Calculated properties

At the optB86b-vdW on r²SCAN geometries level, a vanadium substitutional on Ru in ruthenium aluminide (Pm-3m, No. 221) (chemical potentials bounded by the elemental phases or spontaneous vacancy formation, competing compounds not considered) (remark: not checked against measurements) shows a solution energy (Ru-rich, V from bulk V) of 0.74 eV and a solution energy (Al-rich, V from bulk V) of -0.52 eV. According to PBEsol on r²SCAN geometries, In on Ti's site in TiSi (Pnma) (rich limits set by the pure elements or spontaneous vacancies, ignoring other compounds) (remark: not checked against measurements) has a solution energy (Ti-rich, In from bulk In) of 4.13 eV and a solution energy (Si-rich, In from bulk In) of 2.42 eV. At the RPBE on rescaled r²SCAN geometries level, interstitial Cl in NbC (Fm-3m) (most stable site, Cl taken from Cl2 gas) (remark: not checked against measurements; the defect's cell may have distorted, which slightly raises its energy; the small cell strains the interstitial, raising its energy) shows a solution energy (without zero-point energy) of 6.98 eV and a solution energy (with zero-point energy from r2SCAN) of 7.02 eV. At the DFT (r2SCAN) level, Ge_i in amorphous ZrO2 (charge q = +1, EF − E_VBM = Eg/2, mean of the per-cell minimum-energy sites) (remark: not checked against measurements; a learned potential made the glass; charge or spin leaves the guest in some cells) shows a solution energy (against bulk Ge) of 1.44 eV and a solution energy (against a free Ge atom) of -2.44 eV. According to PBEsol on rescaled r²SCAN geometries, B in an interstitial position (B_i) in tungsten carbide (P-6m2, No. 187) (most favorable site, B 3-fold coordinated to C, μ_B referenced to B2H6 consumed and H2 formed) (remark: not checked against measurements) has a solution energy (without zero-point energy) of 0.77 eV and a solution energy (with zero-point energy from r2SCAN) of 0.47 eV. At the RPBE on rescaled r²SCAN geometries level, F bound to the Al vacancy in titanium aluminum carbide (Ti2AlC) (P6_3/mmc, No. 194) (F coordinated by 3 Ti, vacancy formation energy included, F from HF releasing H2, removed Al referenced to elemental Al) (remark: not checked against measurements) shows a solution energy (without zero-point energy) of 1.20 eV and a solution energy (with zero-point energy from r2SCAN) of 1.15 eV. At the optB86b-vdW on r²SCAN geometries level, a Ru substitutional on N (Ru_N) in tantalum nitride (Ta4N5) (I4/m, No. 87) (lowest-energy inequivalent site, rich limits bounded by the elemental phases or spontaneous vacancy formation, competing compounds not considered) (remark: not checked against measurements) shows a solution energy (Ta-rich, Ru from bulk Ru) of 1.88 eV and a solution energy (N-rich, Ru from bulk Ru) of 3.93 eV. According to PBEsol on r²SCAN geometries, substitutional Sb (Sb_Re) in rhenium (P6_3/mmc, No. 194) (remark: not checked against measurements) has a solution energy (against bulk Sb) of 1.42 eV. At the DFT (r2SCAN) level, Ta_i in amorphous ZrB2 (optimized from starting points in the largest free-volume pockets, avg. over sites) (remark: not checked against measurements; a learned potential made the glass) shows a solution energy (against bulk Ta) of 0.42 eV. At the HSE06 on r²SCAN geometries level, Ir_i in amorphous Y2O3 (charge q = +2, EF − E_VBM = Eg/2, mean of the per-cell minimum-energy sites) (remark: not checked against measurements; a learned potential made the glass; the glass settled further in some cells) shows a solution energy (against a free Ir atom) of -5.05 eV. At the optB86b-vdW on r²SCAN geometries level, an In substitutional on Ta (In_Ta) in tantalum aluminum carbide (Ta2AlC) (P6_3/mmc, No. 194) (remark: not checked against measurements) shows a solution energy (against bulk In and bulk Ta) of 3.55 eV. At the HSE06 on r²SCAN geometries level, an added Mo atom in borophosphosilicate glass, 3 B + 2 P per 14 Si (charge q = +3, EF − E_VBM = Eg/2, mean of the per-cell minimum-energy sites) (remark: not checked against measurements; the glass is a bond-switching model) shows a solution energy (against a free Mo atom) of 0.52 eV. At the DFT (r2SCAN) level, an extra Y atom in organosilicate glass (SiCOH) with CH2 as a quarter of its bridges (charge +3, Fermi level at mid-gap, mean over cells' lowest sites) (remark: not checked against measurements; the glass is a bond-switching model) shows a solution energy (against bulk Y) of 2.65 eV and a solution energy (against a free Y atom) of -1.46 eV. At the optB86b-vdW on r²SCAN geometries level, a Re substitutional on Ir (Re_Ir) in iridium monosilicide (Pnma, No. 62) (chemical potentials bounded by the elemental phases or spontaneous vacancy formation, competing compounds not considered) (remark: not checked against measurements) shows a solution energy (Ir-rich, Re from bulk Re) of 1.40 eV and a solution energy (Si-rich, Re from bulk Re) of 0.10 eV. At the optB86b-vdW on r²SCAN geometries level, an Os substitutional on Mo (Os_Mo) in Mo3Al intermetallic (Pm-3n, No. 223) (chemical potentials bounded by the elemental phases or spontaneous vacancy formation, competing compounds not considered) (remark: not checked against measurements) shows a solution energy (Mo-rich, Os from bulk Os) of 0.26 eV and a solution energy (Al-rich, Os from bulk Os) of -0.04 eV. At the optB86b-vdW on r²SCAN geometries level, a Mg substitutional on Rh (Mg_Rh) in rhodium aluminide (Pm-3m, No. 221) (remark: not checked against measurements) shows a solution energy (against bulk Mg and bulk Rh) of 2.77 eV. According to RPBE on r²SCAN geometries, a Sn substitutional on C (Sn_C) in zirconium carbide (Fm-3m, No. 225) (chemical potentials bounded by the elemental phases or spontaneous vacancy formation, competing compounds not considered) (remark: not checked against measurements) has a solution energy (Zr-rich, Sn from bulk Sn) of 4.76 eV and a solution energy (C-rich, Sn from bulk Sn) of 5.64 eV. According to RPBE on r²SCAN geometries, a Mg substitutional on Si (Mg_Si) in trinickel silicide (Pm-3m, No. 221) (remark: not checked against measurements) has a solution energy (against bulk Mg and bulk Si) of 1.48 eV. According to DFT (r2SCAN), Bi_i in amorphous Ta50C25N25 (optimized from starting points in the largest free-volume pockets, avg. over sites) (remark: not checked against measurements; a learned potential made the glass; an estimate, as the glass settled further at some sites) has a solution energy (against bulk Bi) of 2.95 eV. At the DFT (r2SCAN) level, a Si substitutional on Al (Si_Al) in Ni2Al3 intermetallic (P-3m1, No. 164) (lowest-energy inequivalent site, rich limits bounded by the elemental phases or spontaneous vacancy formation, competing compounds not considered) (remark: not checked against measurements) shows a solution energy (Ni-rich, Si from bulk Si) of -0.98 eV and a solution energy (Al-rich, Si from bulk Si) of 0.08 eV. At the RPBE on r²SCAN geometries level, Hf on Zr's site in ZrB2 (P6/mmm) (rich limits set by the pure elements or spontaneous vacancies, ignoring other compounds) (remark: not checked against measurements; may not be converged with the cell's size) shows a solution energy (Zr-rich, Hf from bulk Hf) of 0.05 eV and a solution energy (B-rich, Hf from bulk Hf) of -2.94 eV. According to DFT (r2SCAN), a Be substitutional on Si (Be_Si) in nickel monosilicide (Pnma, No. 62) (remark: not checked against measurements) has a solution energy (against bulk Be and bulk Si) of 0.41 eV. At the DD-PBE0 on r²SCAN geometries level, an extra Rh atom in hydrogenated amorphous silicon carbonitride (SiCN:H) with 21% H (charge +2, Fermi level at mid-gap, mean over cells' lowest sites) (remark: not checked against measurements; the glass is a bond-switching model; the guest binds to a flaw of the glass in some cells; the glass settled further in some cells; charge or spin leaves the guest in some cells; an electronic state is unsure) shows a solution energy (against a free Rh atom) of -2.34 eV. According to RPBE on r²SCAN geometries, an Os substitutional on B (Os_B) in hafnium diboride (P6/mmm, No. 191) (remark: not checked against measurements; may not be converged with the cell's size) has a solution energy (against bulk Os and bulk B) of 6.58 eV.